Calculated properties

- single H-MoTe2 sheet lying on a polar single sheet of CuGaP2Se6, √3×√3 on 1×1 cells, rotated by 30°, the polar layer strained to fit, the polar layer's dipole away from H-MoTe2, which lies on its side without the Cu: optB86b-vdW (remark: not checked against measurements; the polarity is only the starting one, as the polar layer doesn't keep both) change in electrostatic potential from the vacuum below to the vacuum above -0.046 V
- bilayer heterojunction with a ZrSe2 top layer and a polar CuBiP2Se6 bottom layer, √3×√3 supercell stacked on 1×1 with a 30° rotation, lattice mismatch taken up by the polar layer, whose dipole points towards the ZrSe2 on its side with Cu: optB86b-vdW (remark: not checked against measurements) change in electrostatic potential from the vacuum below to the vacuum above 0.156 V
- monolayer GaSe-type AlSe on a polar monolayer of α-In2Se3-type Ga2Se3, 1×1 on 1×1 cells, the polar layer strained to fit, the polar layer's dipole towards GaSe-type AlSe, which lies on its fourfold side: optB86b-vdW (remark: not checked against measurements) change in electrostatic potential from the vacuum below to the vacuum above 1.169 V
- polar α-In2Se3-type monolayer In2S3 covered with a monolayer of MoSe2, (2×2)/(√3×√3)R30° supercell, polar layer strained to match, polarization pointing away from MoSe2 on its octahedral side: r2SCAN+rVV10 (remark: not checked against measurements; rough, as the gap is nearly or fully closed) change in electrostatic potential from the vacuum below to the vacuum above -1.501 V